Computed values

- YSc2Sb [Cmcm]: r²SCAN+rVV10 largest atomic moment 0.37 μB, magnetisation 0.00 T, size of the spin polarisation at Fermi level 0.00 %, lead of parallel spins over the best other order -13 meV per magnetic atom
- Mg17Zn9MoO27 [R3m]: DFT-r2SCAN (remark: the magnetic order is undecided) largest atomic moment 1.22 μB, magnetisation 0.05 T, lead of parallel spins over the best other order 0.0 meV per magnetic atom
- LaCoGe2 [Cmcm]: DFT-r2SCAN largest atomic moment 1.05 μB, magnetisation 0.00 T, size of the spin polarisation at Fermi level 0.00 %, lead of parallel spins over the best other order -33 meV per magnetic atom
- CrCu63 [Fm-3m]: DFT-r2SCAN largest atomic moment 3.33 μB, magnetisation 0.07 T, size of the spin polarisation at Fermi level 7 %, lead of parallel spins over the best other order 111 meV per magnetic atom
- Gd3CuO6 [P-1]: DFT-r2SCAN largest atomic moment 6.85 μB, magnetisation 0.00 T, lead of parallel spins over the best other order -4 meV per magnetic atom
- Ag12Zn11In12WSe36 [Cm]: r²SCAN+rVV10 largest atomic moment 0.18 μB, magnetisation 0.00 T, size of the spin polarisation at Fermi level 78 %, lead of parallel spins over the best other order 9 meV per magnetic atom
- ytterbium dodecaboride (YbB12) [Fm-3m]: DFT-r2SCAN largest atomic moment 0.31 μB, magnetisation 0.00 T, size of the spin polarisation at Fermi level 0.00 %, lead of parallel spins over the best other order -5 meV per magnetic atom
- TcCd11As24 [C222]: r²SCAN+rVV10 (remark: the magnetic order is undecided) largest atomic moment 2.08 μB, magnetisation 0.04 T, lead of parallel spins over the best other order 0.0 meV per magnetic atom
- Sc9Al3N2 [P-3m1]: DFT-r2SCAN (remark: the magnetic order is undecided) largest atomic moment 0.11 μB, magnetisation 0.08 T, size of the spin polarisation at Fermi level 37 %, lead of parallel spins over the best other order 4 meV per magnetic atom
- Sn7Ge16RuO48 [P1]: DFT-r2SCAN (remark: the magnetic order is undecided) largest atomic moment 1.06 μB, magnetisation 0.02 T, lead of parallel spins over the best other order 0.0 meV per magnetic atom
- Bi7CuSb24Se48 [Cm]: r²SCAN+rVV10 (remark: the magnetic order is undecided) largest atomic moment 0.12 μB, magnetisation 0.00 T, size of the spin polarisation at Fermi level 3 %, lead of parallel spins over the best other order 2 meV per magnetic atom
- Mn3Co2 [R-3m]: DFT-r2SCAN largest atomic moment 3.42 μB, magnetisation 0.00 T, size of the spin polarisation at Fermi level 0.00 %, lead of parallel spins over the best other order -63 meV per magnetic atom
- trivanadium silicide (V3Si) [P42/n]: DFT-r2SCAN largest atomic moment 0.52 μB, magnetisation 0.00 T, size of the spin polarisation at Fermi level 0.00 %, lead of parallel spins over the best other order -11 meV per magnetic atom
- Co8Pt [I4/mmm]: DFT-r2SCAN largest atomic moment 2.01 μB, magnetisation 1.75 T, size of the spin polarisation at Fermi level 62 %, lead of parallel spins over the best other order 213 meV per magnetic atom
- MnRuAs2 [P21/m]: DFT-r2SCAN largest atomic moment 3.64 μB, magnetisation 0.00 T, size of the spin polarisation at Fermi level 0.00 %, lead of parallel spins over the best other order -99 meV per magnetic atom
- Ca3CoMnO6 [R-3c]: DFT-r2SCAN largest atomic moment 2.52 μB, magnetisation 0.00 T, lead of parallel spins over the best other order -5 meV per magnetic atom